Computed values

Crystal, Space group, Case, Method, Remark, Static dielectric constant, expt.
Zn3BeS4, "P3m1, trigonal", -, PBEsol, -, 8.5, -
ZnMgO2, "R-3m, rhombohedral", -2.4% uniaxial strain parallel to [1-100], PBEsol, -, 16.1, -
LiI (lithium iodide), "Fm-3m, cubic", -, PBEsol, -, 13.7, static permittivity 16.904 (300 K)
AlCl3 (aluminum chloride), "C2/m, monoclinic", (001) in-plane biaxial strain of +0.75%, PBE+D3(BJ), -, 5.7, -
SrHF, F-43m, "+1.5% biaxial strain in the (001) plane, other dimensions held", PBEsol, -, 8.7, -
wurtzite aluminum phosphide, -, "+3% strain along the [1-100] axis, no transverse cell relaxation", PBE, -, 10.7, "unstrained AlP (zincblende, F-43m): static permittivity 9.8 (298 K)"
InAlN2, "R-3m, rhombohedral", -, PBEsol, -, 28.7, -
ScTlS2, P63/mmc, -, r2SCAN, -, 27.9, -
GaAlP2, Cm, +1.6% biaxial strain in the (001) plane, PBEsol, -, 11.8, -
BaReH9 (barium nonahydridorhenate), "P6_3/mmc, hexagonal", in the SrReH9 lattice, PBE, -, 9.9, -
Mg3SSe2, "P3m1, trigonal", "-1.5% strain along the [11-20] axis, no transverse cell relaxation", PBE, -, 7.0, -
Al3P2As, "P3m1, trigonal", -2.4% uniaxial strain parallel to [0001], PBE, -, 10.7, -
WSeTe, "P6_3mc, hexagonal", (0001) in-plane biaxial strain of -1.5%, PBE+D3(BJ), -, 16.0, -
Hf3N4 (hafnium(IV) nitride), "Fd-3m, cubic", -, PBEsol, doubtful, 57.7, "Hf3N4 (amorphous): static permittivity 30 (film, grown by atomic layer deposition)"
MgAlSe2I, P2/m, +3.6% shear strain between [001] and [010], PBEsol, -, 15.9, -
AlN, Fm-3m, +3.6% shear strain between [001] and [110], PBEsol, "doubtful: differences from other cells or methods may come from unequal k-meshes, smearings or other settings", 18.2, "unstrained AlN (2H, P63mc): static permittivity 8.5"
SnSiO4, "Cmmm, orthorhombic", in the GeSiO4 lattice, PBEsol, -, 10.3, -
In2AlScN4, "P2/m, monoclinic", -, PBE, doubtful, 51.6, -
ScInN2, "P3m1, trigonal", -, PBE, -, 13.3, -
HfGeO4 (hafnium germanate), "Cmmm, orthorhombic", in the TiGeO4 lattice, PBEsol, -, 16.6, -
Al3InP2As2, "Pmm2, orthorhombic", (010) in-plane biaxial strain of +3%, PBEsol, doubtful, 12.7, -
SrBaF4, "P4/nmm, tetragonal", (001) in-plane biaxial strain of -0.5%, PBEsol, -, 7.7, -
reidite (zirconium silicate), "I4_1/a, tetragonal", "(100) biaxial strain, ε_∥ = +2%, ε_⊥ = 0", PBEsol, -, 16.9, unstrained ZrSiO4 (phase not stated): static permittivity 12.6
InGaAlP3, Cm, -3% uniaxial strain along [010], PBE, -, 12.5, -